Computed values

* non-crystalline In–Ga–Zn oxide with [In]:[Ga]:[Zn] = 1:4:1, In atom (bonded to 5 O; 3.91 Å from the defect) at an O vacancy holding one H (charge +1; as H on metal; the missing O was bonded to 3 Ga; nearest metals Ga at 1.8 Å, Ga at 2.0 Å, Ga at 2.5 Å, Ga at 3.4 Å and In at 3.6 Å): r2SCAN meta-GGA (remark: such values missed their lab check, which had only other elements; a learned potential made the glass) quadrupole coupling C_Q of ¹¹⁵In 130 MHz, field-gradient asymmetry η 0.36
* a-InZnO (In:Zn = 1:5), In atom (bonded to 6 O; 3.66 Å from the defect) at interstitial H (charge -1; as a hydroxyl; nearest metals Zn at 2.3 Å, Zn at 2.3 Å, Zn at 2.6 Å, In at 2.6 Å and In at 2.6 Å): LAK on r2SCAN geometries (remark: such values missed their lab check, which had only other elements; a learned potential made the glass; metals trap two of the electrons, and in HSE06 such forms are almost never as stable as charge +1) quadrupole coupling C_Q of ¹¹⁵In -296 MHz
* non-crystalline In–Ga–Zn oxide with [In]:[Ga]:[Zn] = 3:1:1, In atom (bonded to 6 O; 3.92 Å from the defect) at an O vacancy (charge 0; the missing O was bonded to 3 In and 1 Zn; nearest metals In at 1.8 Å, In at 2.1 Å, Zn at 2.4 Å, In at 2.4 Å and Ga at 2.9 Å): HSE06 on r2SCAN geometries (remark: such values missed their lab check, which had only other elements; a learned potential made the glass) quadrupole coupling C_Q of ¹¹⁵In 115 MHz
* a-InGaO (In:Ga = 1:5), In atom (with a share of the trapped electrons; neighbours O at 2.10, 2.16 and 2.24 Å; nearest metal Ga at 2.64 Å; 1.35 Å from the defect) at an O vacancy (charge 0; the missing O was bonded to 1 In and 2 Ga; nearest metals In at 1.4 Å, Ga at 1.5 Å, Ga at 2.5 Å, In at 3.4 Å and Ga at 3.6 Å): LAK on r2SCAN geometries (remark: such values missed their lab check, which had only other elements; a learned potential made the glass) quadrupole coupling C_Q of ¹¹⁵In 316 MHz, field-gradient asymmetry η 0.85
* a-InZnO (In:Zn = 1:1), In atom (bonded to 5 O at 2.04 to 2.32 Å), pristine structure from quench run 5: r2SCAN meta-GGA (remark: such values missed their lab check, which had only other elements; a learned potential made the glass) quadrupole coupling C_Q of ¹¹⁵In -271 MHz, field-gradient asymmetry η 0.75
* non-crystalline In–Ga–Zn oxide with [In]:[Ga]:[Zn] = 1:2:1, In atom (bonded to 4 O at 2.02 to 2.06 Å), pristine structure from quench run 6: HSE06 on r2SCAN geometries (remark: such values missed their lab check, which had only other elements; a learned potential made the glass) quadrupole coupling C_Q of ¹¹⁵In -191 MHz
* amorphous In-Zn oxide (In:Zn = 1:2), In atom (bonded to 5 O; 3.26 Å from the defect) at an O vacancy (charge 0; the missing O was bonded to 1 In and 3 Zn; nearest metals Zn at 1.6 Å, In at 1.6 Å, Zn at 2.2 Å, Zn at 2.8 Å and In at 3.3 Å): r2SCAN meta-GGA (remark: such values missed their lab check, which had only other elements; a learned potential made the glass; it may ionize in a larger cell; the sign means little, as η is near 1) quadrupole coupling C_Q of ¹¹⁵In -263 MHz, field-gradient asymmetry η 0.90
* a-InGaO (In:Ga = 2:1), In atom (bonded to 6 O; 2.91 Å from the defect) at interstitial H (charge +1; as a hydroxyl; nearest metals Ga at 2.4 Å, In at 2.6 Å, Ga at 2.9 Å, In at 2.9 Å and In at 3.1 Å): HSE06 on r2SCAN geometries (remark: such values missed their lab check, which had only other elements; a learned potential made the glass) quadrupole coupling C_Q of ¹¹⁵In 258 MHz
* non-crystalline In–Ga–Zn oxide with [In]:[Ga]:[Zn] = 10:1:1, In atom (bonded to 5 O; 3.83 Å from the defect) at interstitial H (charge +1; as a hydroxyl; nearest metals In at 2.8 Å, In at 2.9 Å, In at 2.9 Å, In at 3.0 Å and In at 3.0 Å): r2SCAN meta-GGA (remark: such values missed their lab check, which had only other elements; a learned potential made the glass; includes a lasting rearrangement of the glass) quadrupole coupling C_Q of ¹¹⁵In 259 MHz, field-gradient asymmetry η 0.36
* non-crystalline In–Ga–Zn oxide with [In]:[Ga]:[Zn] = 4:1:1, In atom (with a share of the trapped electrons; neighbours O at 2.09, 2.13 and 2.16 Å; nearest metal In at 2.85 Å; 2.69 Å from the defect) at interstitial H (charge -1; as a hydroxyl; nearest metals Ga at 2.4 Å, In at 2.7 Å, In at 2.7 Å, In at 2.9 Å and In at 3.1 Å): LAK on r2SCAN geometries (remark: such values missed their lab check, which had only other elements; a learned potential made the glass; metals trap two of the electrons, and in HSE06 such forms are almost never as stable as charge +1; includes a lasting rearrangement of the glass) quadrupole coupling C_Q of ¹¹⁵In -325 MHz, field-gradient asymmetry η 0.55
* a-InZnO (In:Zn = 5:1), In atom (bonded to 5 O; to 6 O without the defect; 1.88 Å from the defect) at an O vacancy (charge 0; the missing O was bonded to 3 In; nearest metals In at 1.8 Å, In at 1.9 Å, In at 2.2 Å, Zn at 3.4 Å and Zn at 3.5 Å): LAK on r2SCAN geometries (remark: such values missed their lab check, which had only other elements; a learned potential made the glass; it may ionize in a larger cell; includes a lasting rearrangement of the glass) quadrupole coupling C_Q of ¹¹⁵In -114 MHz
* amorphous In-Zn oxide (In:Zn = 2:1), In atom (bonded to 6 O; 2.61 Å from the defect) at an O vacancy holding two H (charge +2; as one H on metal and a hydroxyl; the missing O was bonded to 4 In; nearest metals In at 1.9 Å, In at 2.0 Å, In at 2.4 Å, In at 2.6 Å and In at 3.3 Å): r2SCAN meta-GGA (remark: such values missed their lab check, which had only other elements; a learned potential made the glass; includes a lasting rearrangement of the glass; the sign means little, as η is near 1) quadrupole coupling C_Q of ¹¹⁵In 185 MHz, field-gradient asymmetry η 0.94
* non-crystalline In–Ga–Zn oxide with [In]:[Ga]:[Zn] = 2:1:3, In atom (bonded to 5 O at 2.02 to 2.20 Å), pristine structure from quench run 5: HSE06 on r2SCAN geometries (remark: such values missed their lab check, which had only other elements; a learned potential made the glass) quadrupole coupling C_Q of ¹¹⁵In -131 MHz
* non-crystalline In–Ga–Zn oxide with [In]:[Ga]:[Zn] = 5:1:3, In atom (bonded to 5 O; 3.84 Å from the defect) at an O vacancy holding one H (charge -1; as H on metal; the missing O was bonded to 4 In; nearest metals In at 1.7 Å, In at 1.8 Å, In at 2.2 Å, In at 2.4 Å and Zn at 3.2 Å): LAK on r2SCAN geometries (remark: such values missed their lab check, which had only other elements; a learned potential made the glass; it may ionize in a larger cell; metals trap two of the electrons, and in HSE06 such forms are almost never as stable as charge +1) quadrupole coupling C_Q of ¹¹⁵In -216 MHz
* amorphous In-Ga-Zn oxide (In:Ga:Zn = 1:1:4), In atom (bonded to 5 O; 3.74 Å from the defect) at an O vacancy (charge 0; the missing O was bonded to 1 In and 3 Zn; nearest metals Zn at 1.5 Å, Zn at 1.6 Å, Zn at 1.6 Å, In at 2.4 Å and Zn at 3.6 Å): LAK on r2SCAN geometries (remark: such values missed their lab check, which had only other elements; a learned potential made the glass) quadrupole coupling C_Q of ¹¹⁵In 152 MHz
* a-InGaO (In:Ga = 1:2), In atom (bonded to 6 O; 3.04 Å from the defect) at an O vacancy with one H 2.7 Å away (charge -1; as H on metal; the missing O was bonded to 1 In and 2 Ga; the metals nearest to the vacant site are Ga at 0.8 Å, In at 2.3 Å, Ga at 2.8 Å, Ga at 3.2 Å and Ga at 3.5 Å): HSE06 on r2SCAN geometries (remark: such values missed their lab check, which had only other elements; a learned potential made the glass; metals trap two of the electrons, and in HSE06 such forms are almost never as stable as charge +1; the sign means little, as η is near 1) quadrupole coupling C_Q of ¹¹⁵In -302 MHz